Computed values

According to DD-r²SCAN, substitutional Ta on the Ga site in cubic gallium(III) arsenide (spin state with total moment 1 μB for defect charge +1 and 2 μB for defect charge 0) (remark: such barriers missed their lab check, and real ones can be far lower) has a classical thermal barrier for electron capture from the 1D configuration-coordinate model, starting charge state +1 of 1.50 eV, an electron capture barrier from Marcus theory (initial charge state +1) of 1.48 eV and a Marcus barrier height for hole trapping at the defect with charge 0 of 0.47 eV.

According to RPBE ΔSCF on r²SCAN+rVV10 geometries, a Co atom (bonded to N and 3 C) of intact adsorbed Co(CO)3(NO) on bare Ir(111) (coverage 0.98 per nm²) (remark: not checked against measurements; at best metastable, as a reacted form is lower; less sure for a transition metal in a compound) has a vacuum-referenced Co 2p3/2 BE shift (WF of the adsorbate-free surface added) from Co coordinated to N and 3 C in Co(CO)3(NO) vapor of -3.12 eV.

At the r²SCAN with a full core hole level, an O atom (neighbours Ga at 1.80 Å (which has 4 O), Zn at 2.00 Å (5 O), In at 2.11 Å (6 O)) in amorphous InGaZnO4 (cooled at 270 K/ps) (defect-free, quenched sample 7, 1 eV broadening, energy scale calibrated to ZnO's measured peak) (remark: such values missed their lab check; a learned potential made the glass) shows a photon energy at which the O K-edge absorption cross section first reaches 0.25 Mb of 531.83 eV, an O K-edge XAS intensity-weighted average energy (IWAE, 528–548 eV) of 538.39 eV, an energy of the 1st of 3 peaks in the oxygen K-edge X-ray absorption spectrum of 534.3 eV, an O K-edge absorption peak energy (2nd of 3 peaks) of 538.5 eV and an energy position of peak 3 of 3 in the O K-edge absorption spectrum of 541.1 eV.

At the DFT (r2SCAN) level, an In atom (bonded to 5 O; to 6 O without the defect; 3.52 Å from the defect) at interstitial H (charge -1; as a hydroxyl; nearest metals Zn at 2.5 Å, In at 2.6 Å, In at 2.8 Å, Zn at 2.8 Å and In at 3.5 Å) in amorphous In-Zn-O with In:Zn = 1:1 (remark: such values missed their lab check, which had only other elements; a learned potential made the glass; it may ionize in a larger cell; metals trap two of the electrons, and in HSE06 such forms are almost never as stable as charge +1; includes a lasting rearrangement of the glass) shows an indium-115 quadrupolar coupling C_Q of -200 MHz and a quadrupole asymmetry parameter η of 0.55.

At the LAK on r²SCAN geometries level, an O atom (bonded to 3 Ga; 3.18 Å from the defect) at interstitial H (charge -1; as H on metal; nearest metals Ga at 1.5 Å, Ga at 3.0 Å, Ga at 3.0 Å, Ga at 3.2 Å and Ga at 3.3 Å) in amorphous In-Ga-O with In:Ga = 1:5 (remark: such values missed their lab check; a learned potential made the glass; usually not the lowest form at this charge) shows a ¹⁷O quadrupole coupling C_Q (eQV_zz/h) of 4.57 MHz.

According to HSE06 on r²SCAN geometries, an In atom (bonded to 6 O; 3.71 Å from the defect) at an O vacancy (charge +2; the missing O was bonded to 1 In, 1 Ga and 2 Zn; nearest metals Zn at 2.2 Å, Ga at 2.3 Å, Zn at 2.4 Å, In at 2.6 Å and Zn at 3.4 Å) in amorphous In-Ga-Zn oxide (In:Ga:Zn = 2:1:3) (remark: such values missed their lab check, which had only other elements; a learned potential made the glass) has an indium-115 quadrupolar coupling C_Q of -239 MHz.

According to HSE06-D3(BJ)//r²SCAN+rVV10, the reaction O-H* + Al2Me6 → O-Al2Me5* + CH4 (first ligand exchange) on α-cristobalite SiO2(101) with 4.9 single silanols per nm² (1.63 nm² cell) has a calculated thin-slab band gap with surface states for the starting surface of 7.75 eV, a highest occupied orbital energy E_HOMO of the unreacted slab (vacuum level at zero) of -9.20 eV, a slab ε_LUMO referenced to the vacuum level (before reaction) of -1.44 eV, a calculated HOMO–LUMO gap of the thin slab after reaction (including surface states, any gaseous by-product removed) of 5.49 eV, a highest occupied level of the slab relative to the vacuum level after the reaction and removal of any gaseous product of -6.85 eV and an E_LUMO − E_vac of the slab after reaction, with any gaseous byproduct removed of -1.37 eV.

According to hybrid DFT (HSE06), Lu on Hf's site next to Sc on Hf's site in monoclinic HfO2 (P21/c) (charge -1, spin 1/2, about C1 symmetry, nucleus: O with 3 Hf at 2.04 to 2.19 Å, 2.71 Å from the atom with the most spin) (remark: this charge is never the stable one) has a smallest-magnitude principal value of the ¹⁷O hyperfine tensor of -1.83 MHz, an oxygen-17 hyperfine interaction tensor eigenvalue with the middle absolute value of -2.27 MHz, a largest-magnitude principal value of the ¹⁷O hyperfine tensor of -28.7 MHz and a core correction A_1c to the ¹⁷O Fermi-contact hyperfine coupling of 7.38 MHz.